Simulation summary

bare RuAl(110), surface Ru atom (bonded to H, 6 Al and 4 Ru, and to C of the adsorbate; 0.1 Å above the adsorbate-free surface's top heavy atom) beside intact adsorbed CoCp2, coverage 1.00 per nm² / r²SCAN ΔSCF on r²SCAN+rVV10 geometries (remark: its lab check passed, but had no case like this; partly dissociated, with a bond stretched by over 18%; may be in another magnetic state; at best metastable, as a reacted form is lower) / Ru 3d5/2 chemical shift referenced to the substrate's own Ru 3d5/2 line: 0.21 eV / ΔBE_initial(Ru 3d5/2) vs. substrate peak: 0.22 eV / final-state contribution to the Ru 3d5/2 core-level shift relative to the substrate peak: -0.01 eV